With DFT-PBEsol, we obtain for monoclinic VRu₂NiSi₄ [Pm, no. 6] a mean distance from the V site to its 11 nearest neighbours of 2.643 Å.